Simulation summary

When amorphous Se-Ge-Sb-Te (27 at.% Ge, 22 at.% Sb and 9 at.% Te, balance Se) is calculated with r²SCAN (remark: a learned potential made the glass), the ε(0) is 25.2.